Computed values

MgCdSe2 (Pmn2_1) by SCAN+rVV10 => theoretical smallest direct gap 1.468 eV
Ga2MoWO8F2 (P-4m2), +0.8% uniaxial strain parallel to [100] by PET-OMat-S+D3(BJ) (machine-learned potential) => lowest optical phonon at the zone centre (negative if imaginary) 45.02 cm⁻¹
alpha-Ti (P6_3/mmc), -0.5% uniaxial strain parallel to [11-20] by GGA-PBEsol => theoretical band gap 0.00 eV [experiment: unstrained Ti (P63/mmc): band gap 0 eV (a metal, no gap)]
InGa5BAs7 (R3m), +3% uniaxial strain parallel to [0001] by PET-OMAD-S+D3(BJ) (machine-learned potential) => volume 21.8 Å³/atom
Ba2AgCu (R3m) by HISS => bulk modulus 16 GPa
rutile GeO2 (P4_2/mnm), [001], [100] shear strain component = +4.5% by DD-r²SCANH => theoretical band gap 4.68 eV [experiment: unstrained GeO2 (rutile, P42/mnm): band gap 4.68 eV]
SrYAuSe3 (Cmcm) by r²SCAN => formation energy -1.70 eV/atom
Ba2N2H (C2/c) by HSE => volume 20.8 Å³/atom
LaZrSi (P4/nmm) by r²SCAN => resistivity times mean free path, ρλ (along c) 26.46 10⁻¹⁶ Ω m²
BSi2P (I-42d) by MACE-MPA-0 (machine-learned potential) => formation energy -0.12 eV/atom
CoNiGeSi (Pmn2_1), lattice fixed to that of IrNiGeSi by DFT-LDA (remark: doubtful) => density of states within about 0.2 eV of the Fermi level 0.385 states/eV per atom
Hf2MoSb (P4/mmm) by PET-OMat-S (machine-learned potential) => elastic constant C44 38.16 GPa, Poisson's ratio (Hill average) 0.339, longitudinal speed of sound in a polycrystal 4.076 km/s, transverse speed of sound in a polycrystal 2.011 km/s, elastic Debye temperature 247.5 K
Rb2KInBr4 (P2/m) by r²SCAN+rVV10+SOC => electron effective mass 0.58 m_e
AlRuGa (Cmcm), lattice fixed to that of MgRuGa by HSE (remark: doubtful: the average over energy may be far from the value at the Fermi level itself, and can even change the other way) => density of states within about 0.2 eV of the Fermi level 0.131 states/eV per atom
CaYPt2 (P4/mmm), -1.5% uniaxial strain parallel to [001] by HSE => volume 21.3 Å³/atom
GaAlBN3 (Imm2) by HSE => density 4.580 g/cm³, mean distance to the nearest neighbour 1.769 Å, lattice constant a 2.903 Å, lattice constant b 2.912 Å, lattice constant c 12.83 Å, mean distance from the N site to its 4 nearest neighbours 1.810 Å